Computed values

| Compound | Space group | Method | Formation energy [eV/atom] |
|---|---|---|---|
| KZrF5 | P-1 | PBE0 | -3.72 |
| ErNaTe2 | R-3m, no. 166 | r2SCAN+rVV10 | -1.55 |
| Zn9Ir2Ca | I41/amd, no. 141 | r2SCAN | -0.29 |
| GaScN2 | Pna21, no. 33 | r2SCAN | -1.23 |
| MoTa4 | I4/mmm, no. 139 | r2SCAN | -0.08 |
| CrGaAg2O4 | P2/m, no. 10 | r2SCAN+U | -1.57 |
| SnCs2O2 | P-1, no. 2 | r2SCAN+rVV10 | -1.58 |
| Tb2SeS | R-3m, no. 166 | r2SCAN | -2.19 |
| sodium aurate | Cmcm, no. 63 | r2SCAN | -0.85 |
| CoGe2 | Cmce | r2SCAN | -0.01 |
| LaCrO4 | P21/c | r2SCAN+U | -2.79 |
| NaCu5O8Se2Cl3 | Pnma, no. 62 | r2SCAN+U | -0.98 |